Formula	System	Functional	Remark	Result
amorphous Al2O3 film with TiN(001) top and bottom electrodes and 5.2 × 10¹⁴ cm⁻² of extra oxygen	O atom (bonded to 3 Al at 1.91 to 2.00 Å and 1 Ti at 2.04 Å; 2.0 Å into the amorphous Al2O3 from the electrode's outer plane) in a stack	PBEsol ΔSCF on r²SCAN geometries	atoms' shifts narrowly missed their lab check; one small model of the interface; the stack has a lower, rebuilt form; the oxide's binding energies are probably too high	XPS binding energy of O 1s with respect to the Fermi level, calibrated to a single experimental line 530.85 eV
SiO2(101) (α-cristobalite, single SiOH: 4.9 nm⁻²)	surface O atom (bonded to Si, and to Hf of the adsorbate; 0.4 Å below the adsorbate-free surface's top heavy atom) beside the adsorbed product of the step O-Hf(C5H5)(NMe2)2* + NH3 → O-Hf(C5H5)(NH2)(NMe2)* + HNMe2 (earlier: HfCp(NMe2)3 binds at O-H and loses NMe2 as HNMe2), surface concentration Γ = 0.61 nm⁻²	r²SCAN ΔSCF on r²SCAN+rVV10 geometries	its lab check passed, but had no case like this; the product may have lower forms	BE(O 1s) relative to E_vac of the surface prior to adsorption (single-line experimental calibration) 536.75 eV; O 1s CLS relative to the substrate component -1.22 eV; ΔBE_initial(O 1s) vs. substrate peak -0.51 eV; O 1s final-state shift vs. the substrate line -0.71 eV